Simulation summary

Compound  Space group  Method  Bulk modulus [GPa]
cubic Ni4MnCe  F-43m, No. 216  DFT (r2SCAN)  146